Computed values

| Crystal | System | Method | Shortest bond length from Sc to the ligand's phosphoryl O [Å] | Longest bond length from Sc to the ligand's phosphoryl O [Å] | Sc–OH distance [angstrom] | Shortest Sc–Ow bond distance [angstrom] | max. scandium–water bond length r(Sc–Ow) [angstrom] |
|---|---|---|---|---|---|---|---|
| [Sc(C₂H₅O₇P₂)(OH)(H₂O)₃]⁻ in aqueous solution | distorted octahedral, singlet, ligand bound by 2 phosphoryl O, protonated at alcohol O and phosphoryl O; ligand, in any protonation state: 1-hydroxyethane-1,1-diphosphonate | B3LYP-D4/C-PCM with no outer waters | 2.039 | 2.065 | 1.955 | 2.223 | 2.274 |